Computed values

With DFT-PBEsol, we obtain for CaIrGa₆ [P4/mmm, tetragonal] a formation energy of -0.40 eV/atom.
With hybrid DFT (HSE06), we obtain for Nb₈Cd [I4/mmm, tetragonal] a formation energy of 0.06 eV/atom.